DFT results

We ran GGA-PBEsol on tetragonal Fe₃Co₃Ga₂C (P4mm) (under an applied pressure of 4.5 GPa) and found that its net magnetic moment μ is 0.80 μ_B/atom.

We ran GGA-PBE on monoclinic Sn₂HfGeN₄ (Cm) (uniaxial [100] strain of +1.5%) and found that its directionally averaged hole effective mass (harmonic mean) is 0.593 m_0, its total energy per atom referenced to zero strain is 1.475 meV per atom and its uniaxial stress (tension positive) is 2.102 GPa.